Computed values

- Zr9Mo3PdRh5 (P-31m), middle pair: DFT (r2SCAN) near-Fermi-level density of states (DOS, window half-width ≈ 0.4 eV) 0.567 states/eV per atom, pair binding energy (negative = bound) -0.122 eV
- SiO2 (#1), fluorine substituting for oxygen (site 7 of 8), substitution level 1/16: DFT (r2SCAN) net μ_spin per cell 1 Bohr magnetons, highest spin moment of any atom 0.299 Bohr magnetons
- Y5Ni2Sn (Fmmm), neutral Sn-on-Ni antisite, 32-atom cell, from the pure elements: DFT (PBEsol) formation energy -0.84 eV
- Ba2AuInO4 (#123), cadmium substituting for indium, substitution level 1/4: hybrid DFT (HSE06) (remark: doubtful) calculated largest gap near EF 1.920 eV, net μ_spin per cell 0.500 Bohr magnetons, highest spin moment of any atom 0.083 Bohr magnetons
- MgTiIrGa (F-43m): DFT (PBEsol) bulk modulus K 161 GPa
- Hf5Ti2C7 (C2/m), Si substituting for C (site 2 of 4), 1 in 21: SG4 near-Fermi-level density of states (DOS, window half-width ≈ 0.4 eV) 0.178 states/eV per atom
- La3Cu2BiO8 (#99), cobalt substituting for copper (site 1 of 2), substitution level 1/4: hybrid DFT (HSE06) (remark: doubtful) net μ_spin per cell 3.775 Bohr magnetons, highest spin moment of any atom 2.481 Bohr magnetons
- HfZr4C5 (#139), (110) face, thickness t = 9.3 Å: DFT (r2SCAN) work function Φ 3.96 eV
- Mg2SeTe (#123), (110) face, thickness t = 11.4 Å: hybrid DFT (HSE06) surface energy 0.18 J/m2
- TaNbMoMn (#216), (110) face, thickness t = 6.6 Å: DFT (PBEsol) calculated band gap Eg 0.00 eV
- BaGa4O7 (#15), neutral oxygen-site vacancy (site 4 of 4), calculated in a cell of 24 atoms: hybrid DFT (HSE06) mean outward NN displacement Δr around the defect -0.163 Å, greatest distance moved by any host atom 0.213 Å
- Pb4Cd3Te3Se4 (#8): SevenNet-l3i5 (machine-learned potential) formation energy -0.45 eV per atom
- scheelite-type ScVO4 (#88), rhenium substituting for vanadium, substitution level 1/8: DFT (r2SCAN) (remark: doubtful: two programs disagree under PBEsol) substitution energy E_sub 4.21 eV
- Ta3MoC4 (#221): DFT (PBEsol) near-Fermi-level density of states (DOS, window half-width ≈ 0.4 eV) 0.402 states/eV per atom
- TeSe (P212121), (100) surface, 9.5 Å film: DFT (PBEsol) surface energy 0.19 J/m2
- RbCoBiCl6 (#149), (11-20) face, thickness t = 6.7 Å: HISS conduction band minimum below the vacuum level 3.20 eV
- La2ScPt4Al3 (#21), germanium substituting for aluminum (4-fold site), substitution level 1/9: hybrid DFT (HSE06) near-Fermi-level density of states (DOS, window half-width ≈ 0.4 eV) 0.523 states/eV per atom
- CaAu2Al (#166): DFT (LDA) near-Fermi-level density of states (DOS, window half-width ≈ 0.4 eV) 0.452 states/eV per atom
- LiAuS2 (#12), (010) face, thickness t = 12.4 Å: BEEF-vdW conduction band minimum below the vacuum level 4.75 eV
- Ti3NiAgAl (#139): EAM (force field) S-wave velocity of the polycrystalline material 2.346 km/s, ΘD (elastic) 308.2 K
- Pt4PdAu (#123), neutral platinum-on-gold antisite, calculated in a cell of 24 atoms: BEEF-vdW near-Fermi-level density of states (DOS, window half-width ≈ 0.4 eV) 1.480 states/eV per atom
- Ta2NbW2Mo2 (#38): DFT (PBEsol) near-Fermi-level density of states (DOS, window half-width ≈ 0.4 eV) 0.618 states/eV per atom, G_VRH 100.8 GPa, aggregate Young's modulus Y (VRH) 267.1 GPa, largest normal-mode wavenumber at the simulation cell's Brillouin-zone center 261.6 cm⁻¹, mixing enthalpy with respect to Fmmm Ta3W2Mo2 and Fmmm Nb3W2Mo2 0.287 meV per atom, polycrystalline Poisson's ratio ν (Hill average) 0.325
- MoRu2 (#194), (0001) face, thickness t = 13.0 Å: hybrid DFT (HSE06) calculated band gap Eg 0.00 eV
- Ca3Ir2B (#15), (100) face, thickness t = 9.0 Å: DFT (PBEsol) work function Φ 3.17 eV